We ran PBE on TbAsS (space group Pnma) (remark: 4f moments left out) and found that its magnetic moment is 0.0 μB per atom.
We ran the RPA on formation and cohesion (on PBEsol's orbitals) on BaAlSi (space group P-6m2, #187) and found that its cohesive energy by the RPA is 3.57 eV per atom and its formation energy by the RPA is -0.46 eV per atom.
We ran r2SCAN on UAsN (space group P4/nmm, #129) and found that its density is 10.98 g/cm³, its energy above competing phases is 115 meV/atom, its cohesive energy is 5.59 eV/atom and its states at Fermi level is 0.60 per eV per atom.
We ran r2SCAN on CsCaAlF6 (space group F-43m) and found that its density is 3.64 g/cm³, its energy above competing phases is 78 meV/atom and its cohesive energy is 5.07 eV/atom.
We ran r2SCAN+rVV10 on KAlSe2 (space group I4/mcm, #140) and found that its calculated band gap is 3.7 eV.
We ran r2SCAN on Cu(BF4)F2 (space group C2/m, #12) and found that its energy to give off F2 is 1.82 eV per molecule and its mass that the first step gives off as F2 is 10.1 %.
When NaCuFe2O4 (space group P-3m1) is calculated with r2SCAN+U, the largest atomic moment is 4.00 μB, the magnetisation is 0.00 T and the lead of parallel spins over the best other order is -4 meV per magnetic atom.
We ran HSE06 on HgCdTe2 (space group Pmc21, #26) and found that its calculated band gap is 0.8 eV.